At the DFT (PBEsol) level, NiAg (R-3m) (in the unit cell of NiCu) shows a Fermi-surface average of vF of 3.783 10⁵ m/s and a largest atomic spin magnetic moment of 0.000 μB.